DFT results

r2SCAN+rVV10 predicts that the reaction N-H* + Mn(iPr-amd)2 → N-Mn(iPr-amd)* + HiPr-amd (Mn(iPr-amd)2 = bis(N,N'-diisopropylacetamidinato)manganese) on amorphous Si3N4 with 4.3 NH2 and 4.3 NH per nm² (2.33 nm² cell) (remark: its edge-sharing tetrahedra may be unusually reactive; one patch of a glass that a learned potential made; the slab has a lower form) has a length of the new Mn-N bond in the product of 1.98 angstrom.